Computed values

With r²SCAN, we obtain for an interstitial F atom in tantalum vanadium carbide Ta2V2C3 [C2/m, No. 12] an E_bind (single F interstitial) of 2.23 eV, a volume change on inserting one F atom of 7.5 Å^3 and a net cell magnetic moment change ΔM for one added F atom of 0.00 μ_B.
Calculations on an interstitial F atom in CdHg2Te2S [Cmc21, No. 36] with r2SCAN+rVV10 (remark: may include the filling of a band) yield an E_bind (single F interstitial) of 1.92 eV.